Computed values

According to r2SCAN+D3(BJ), S-site P in hexagonal TaMoS2Se2 in P-6m2 (substitution level 1/8) has a N(E) within ~0.4 eV of E_F of 0.367 states/eV per atom.
At the DFT-PBE level, monoclinic TiMoAl4 in P2/m shows a N(E) within ~0.4 eV of E_F of 0.555 states/eV per atom.
At the DFT-PBE level, cubic Ta3SiC4 in P-43m shows a N(E) within ~0.4 eV of E_F of 0.531 states/eV per atom.
At the GFN1-xTB (tight binding) level, a neutral Nb vacancy in NbMoS2Se2 in P-6m2 (24-atom cell) shows a N(E) within ~0.4 eV of E_F of 0.601 states/eV per atom.
According to DFT-PBE, neutral C at an interstitial site in Ir (27-atom supercell) has a N(E) within ~0.4 eV of E_F of 0.960 states/eV per atom.
At the DFT-PBEsol level, NiCu2Al in F-43m shows a N(E) within ~0.4 eV of E_F of 0.406 states/eV per atom.
At the DFT-PBE level, monoclinic Ta5NbS4O4 in Pm shows a N(E) within ~0.4 eV of E_F of 0.375 states/eV per atom.
According to DFT-PBE, Ag substituting for Pd in FePd in R-3m (12.5% Ag) has a N(E) within ~0.4 eV of E_F of 0.943 states/eV per atom, a spin polarization ratio near the Fermi energy of -67.43 %, a net μ_spin per cell of 25.19 μ_B and a maximum atom-resolved spin moment of 2.952 μ_B.
According to DFT-PBEsol, cubic Hf4CN3 in Pm-3m has a N(E) within ~0.4 eV of E_F of 0.252 states/eV per atom, a highest zone-center phonon frequency of the computed cell of 589.0 cm⁻¹ and an E_mix (ref. HfC and HfN, both Fm-3m) of -45.52 meV atom⁻¹.
According to DFT (r2SCAN), a neutral H interstitial in W2CuAl5 in P4/mmm (32-atom cell) has a N(E) within ~0.4 eV of E_F of 0.153 states/eV per atom.
According to DFT-PBE, a neutral Sn vacancy in cubic ScLiSn in F-43m (24-atom supercell) has a N(E) within ~0.4 eV of E_F of 0.411 states/eV per atom.
At the DFT (r2SCAN) level, Te-site As (next to 3 Cd and 3 Mg) in rhombohedral CdMg4SeTe4 in R-3m (substitution level 1/12) shows a N(E) within ~0.4 eV of E_F of 0.221 states/eV per atom.
At the r2SCAN+D3(BJ) level, neutral C at an interstitial site in orthorhombic TiNbGe4 in Amm2 (30-atom supercell) shows a N(E) within ~0.4 eV of E_F of 0.463 states/eV per atom.
According to DFT (LDA), a neutral Ag-on-Al antisite in rhombohedral AgAlTe2 in R-3m (52-atom supercell) has a N(E) within ~0.4 eV of E_F of 0.390 states/eV per atom.
According to revPBE, tetragonal Fe2Co3Ni3 in P4mm has a N(E) within ~0.4 eV of E_F of 0.873 states/eV per atom, a spin polarization ratio near the Fermi energy of -46.15 % and a maximum atom-resolved spin moment of 2.742 μ_B.
According to DFT-PBE, ZrSnSe4 in Imma has a N(E) within ~0.4 eV of E_F of 0.278 states/eV per atom.